Co$_2$AgAl$_4$ [#160], Mn atom occupying a Co lattice site (3-fold site), 1 of 8 replaced | PBEsol+DMFT | largest long-lived d-shell local moment in the paramagnetic state: 3.260 μB | maximum short-time (τ = 0) d-shell moment: 3.454 μB
Mn$_3$WO$_6$ [#148] | PBEsol+DMFT (remark: not the ground state) | largest long-lived d-shell local moment in the paramagnetic state: 4.824 μB | maximum short-time (τ = 0) d-shell moment: 4.842 μB